Simulation summary

According to LAK on r2SCAN geometries, a Zn atom (bonded to 4 O; 3.77 Å from the defect) at interstitial H (charge -1; as a hydroxyl; nearest metals Zn at 2.4 Å, In at 2.7 Å, In at 2.8 Å, In at 2.8 Å and Ga at 3.4 Å) in amorphous In-Ga-Zn oxide (In:Ga:Zn = 4:2:3) (remark: such values missed their lab check; a learned potential made the glass; it may ionize in a larger cell; metals trap two of the electrons, and in HSE06 such forms are almost never as stable as charge +1; includes a lasting rearrangement of the glass; the sign means little, as η is near 1) has an electric quadrupole interaction constant C_Q(⁶⁷Zn) of -14.3 MHz.

At the rev-vdW-DF2 level, cyclo[C(CH2)CHCHCHCH] adsorbate on Al-terminated D023-ZrAl3(110) shows a d(C_ads–Al_surf), shortest of 2.11 angstrom and a maximum C-C bond length within the adsorbate of 1.50 angstrom.

At the LAK on r2SCAN geometries level, a Ga atom (bonded to 5 O; 3.84 Å from the defect) at interstitial H (charge +1; as a hydroxyl; nearest metals Ga at 2.4 Å, Ga at 2.4 Å, Ga at 2.8 Å, Ga at 3.0 Å and Ga at 3.3 Å) in a-Ga2O3 (remark: such values missed their lab check; a learned potential made the glass) shows a ⁷¹Ga NMR quadrupolar coupling parameter C_Q of -26.8 MHz.

According to r2SCAN ΔSCF on r2SCAN+rVV10 geometries, a Cl atom (bonded to Ti; Cl-Ti 2.17 Å) of intact adsorbed TiCl4 on fluorinated monoclinic HfO2(001), with 7.6 bridging F per nm² (coverage 0.95 per nm²) (remark: not checked against measurements; one of several forms of this termination; the surface is metastable, as it has a lower form) has a Cl 2p3/2 binding energy minus that of Cl bonded to Ti in gaseous TiCl4 of -1.25 eV, an initial-state term of ΔEB(Cl 2p3/2) relative to Cl attached to Ti in TiCl4 gas of -0.10 eV and a final-state contribution to the Cl 2p3/2 core-level shift relative to Cl bonded to Ti in gas-phase TiCl4 of -1.15 eV.

At the rev-vdW-DF2//r2SCAN+rVV10 level, the removal of one surface atom as H2O(g) on initially bare tetragonal SrTiO3(001), SrO-ended, after adsorbing 14.9 HF per nm² (1.21 nm² cell) (remark: not checked against measurements; a rebuilt layer, which a real surface needn't reach; an upper bound) shows a ΔE_removal at the most favorable site found, with any ligands drawn from the surface of 0.89 eV.

At the HSE06 level, a Co_Ge center in argutite (GeO2) (charge -2, spin 3/2, about D2h symmetry, nucleus: Ge with 6 O at 1.81 to 1.93 Å, 3.43 Å from the atom with the most spin, mean of 4 alike) (remark: the isotropic part lacks core polarization) shows a smallest-magnitude principal value of the ⁷³Ge hyperfine tensor of -0.91 MHz, a ⁷³Ge hyperfine principal value A2 (ordered by magnitude) of -0.96 MHz and a ⁷³Ge principal hyperfine coupling constant (largest in magnitude) of -1.15 MHz.

At the PBEsol on HSE06 geometries level, an Ag_In center in cubic In2O3 (charge +1, spin 1/2, on the In site with 6 O at a mean 2.18 Å, about Ci symmetry, nucleus: In with 6 O at 2.13 to 2.22 Å, 3.87 Å from the atom with the most spin, mean of 2 alike) (remark: the sign means little, as η is near 1) shows an indium-115 quadrupole coupling constant eQV_zz/h of -105 MHz.

At the r2SCAN+rVV10 level, the band of the bend of OH bonded to Al and Si (one mode per cell) at the reacting site after the step O-SiMe3* + Al2Me6 → O-Al2Me5* + SiMe4 (earlier: SiMe3(NMe2) binds at O-H and loses NMe2 as HNMe2) on α-cristobalite SiO2(101) slab bearing 4.9 single silanols (≡Si-OH) per square nanometer of surface (A_cell = 1.6 nm²) (remark: such values missed their lab check in r2SCAN+rVV10; the product may have lower forms) shows a harm. freq. of 1074 1/cm.

At the LDA level, perovskite BaZrO3 with 1 Nb for Zr and 1 N for O in 8 formula units (lowest arrangement found, stress-free, space group P4, pseudocubic axes a ≤ b ≤ c) (remark: not checked against measurements; includes local shifts around the defects) shows a mean polar off-centring of zirconium along the a axis of 0.000 angstrom, an average Zr polar off-centering along b of 0.000 angstrom, a mean polar off-centring of zirconium along the c axis of 0.022 angstrom and an ionic polarization P_ion (nominal charges) of 5.3 μC/cm².

At the r2SCAN + Kubo-Greenwood on PBEsol geometries level, amorphous Ta72Si18C10 (melt-quenched, atoms at rest) (remark: this method missed its lab check on glasses; a learned potential made the glass) shows a residual resistivity of 181 micro-ohm cm.

At the DLPNO-CCSD(T)/CBS//B3LYP-D4 plus ωB97M-V/SMD solvation with no outer waters level, the aqueous half-reaction [TeOF4(OH)]⁻ + 2 H⁺ + 2 e⁻ ⇌ [TeF4(OH)]⁻ + H2O (remark: the same calculation in ωB97M-V/SMD missed its lab check; the method's mean absolute error on like measurements is 0.29 V) shows a standard electrode potential relative to the standard hydrogen electrode (SHE) of 1.17 V.

According to HISS, interstitial O near the a-HfO2/a-Al2O3 interface (0.9 Å from interface 2 in a-Al2O3, bonded to 2 O for q = +2 and to 2 Al + 2 Hf for q = -2) (remark: one site in one model; the defect moves or rebonds away from this site; not converged with the cell's size; its depth differs with its charge; the same calculation in HSE06 missed its lab check) has a (+2/0) charge transition level above the VBM of amorphous HfO2 of 1.20 eV.

According to r2SCAN ΔSCF, an O atom (bonded to 3 Al at 1.74 to 1.93 Å; 2.8 Å from the defect's centre; 3.1 Å into the amorphous Al2O3 from the electrode's outer plane) at H on O's site (1.0 Å outside the electrode's outer plane) in a stack of Mo(110)/amorphous Al2O3/Mo(110) with an excess of 6.2 O atoms nm⁻² (remark: atoms' shifts narrowly missed their lab check; one small model of the interface; the stack has a lower, rebuilt form; the oxide's binding energies are probably too high) has an O 1s BE (vs. EF, calibrated to one measured line) of 531.39 eV.

According to ωB97M-V//r2SCAN+rVV10, the reaction Al* + 3 F* + 2 CF3COOH(g) → Al vacancy + AlF(CF3COO)2(g) + 2 HF(g) at a top Al atom (originally bonded to 3 F and 3 O) on surface-fluorinated α-Al2O3(0001), 10.2 F nm⁻² (on a reconstructed surface, cell area 1.37 nm²) (remark: r2SCAN+rVV10 missed its lab check on which materials etch; the surface has many rebuilt forms, and lower ones may exist) has an overall reaction energy per removed atom of 4.60 eV.

According to rev-vdW-DF2, SiH3SiH2* on Si-terminated C54-TiSi2(111) precovered by F* at 15.4 nm⁻² (lateral cell area: 1.36 nm²) (remark: the surface itself rearranges; the layer rearranges into a lower form than its reference; the layer has a lower arrangement that the search missed; may include a further rebuilding of the surface) has a net QTAIM charge on the adsorbate of 0.63 e, an adsorbate-induced work function change of -0.95 eV and an upper end of the adsorbate's harmonic vibrational spectrum of 2208 1/cm.

At the DD-RSH-CAM level, a vanadium dopant on a magnesium site in ordered Mg0.75Cd0.25Te in P-43m (alloy with an ordered atomic arrangement) (remark: this method missed its lab check on levels) shows a luminescence band width at 300 K for capture of an electron by the defect with charge +1 of 0.35 eV.